Computed values

## hydroxyl-terminated α-Al2O3(0001) at a bridging OH coverage of 15.3 nm⁻², surface O atom (bonded to H and 2 Al, and to Zr of the adsorbate; donating 2 H bonds to O; 0.1 Å above the adsorbate-free surface's top heavy atom) beside intact adsorbed Zr(NEtMe)4, coverage 0.73 per nm²
r2SCAN on r2SCAN+rVV10 geometries results
net Bader charge of the oxygen atom in the ground state: -1.51 e
QTAIM charge of O in the presence of the core hole, including the hole's charge: -1.11 e

## low quartz (SiO2), interstitial O next to a Sn atom occupying a Si lattice site (O_i–Sn_Si), charge 0, atom: O with 1 O at 1.52 Å and 1 Sn at 1.97 Å, part of the defect
r²SCAN results
net Bader charge on O in the ground state: -0.63 e
shift in the QTAIM atomic charge of O from its value in the defect-free crystal: 0.99 e

## monoclinic HfO2, N atom occupying an O lattice site next to an Al atom occupying a Hf lattice site (N_O–Al_Hf), charge +2, on the O site with 3 Hf at 2.04 to 2.14 Å
r²SCAN results
partial charge q from Bader analysis of one O atom 3.4 Å away from the defect center, the higher in signed value of 2 types there: -1.30 e
Bader charge of one Hf atom 3.4 Å from the defect center: 2.62 e
average net Bader charge of 2 hafnium atoms at a distance of 3.7 Å from the defect centre: 2.67 e
Bader charge of one O atom 4.1 Å from the defect center: -1.31 e
Bader charge of one O atom 5.4 Å from the defect center: -1.32 e